DFT results

formula; symmetry; system; theory; result
In5Sn6 (110); C2/m; 5.4 Å film; LDA; calculated bandgap energy 0.0 eV
Al3CuLa2Zn4; P-4m2; -; PBEsol; "density of states within about 0.4 eV of the Fermi energy 0.495 states/eV per atom; VRH shear modulus G 41.59 GPa; Young's modulus (Voigt–Reuss–Hill average) 106.6 GPa; elastic tensor component C11 142.0 GPa; elastic tensor component C12 34.41 GPa; elastic tensor component C13 65.11 GPa"